Task: estimate the r2SCAN result for Rb2MoCl4Br2 (space group I4/mmm, No. 139).
Answer: formation enthalpy -1.64 eV per atom

Q: What does HSE06 give for Ca2PbSe3 (space group P-3m1, No. 164)?
A: The formation enthalpy is -1.66 eV per atom.

Q: What does LDA give for SrPt2Cu3 (space group P6/mmm, No. 191) (remark: doubtful: it includes the strain energy of another functional's geometry)?
A: The formation enthalpy is -0.31 eV per atom.

Q: What does PBEsol give for CsAgTe (space group P63/mmc)?
A: The formation enthalpy is -0.64 eV per atom.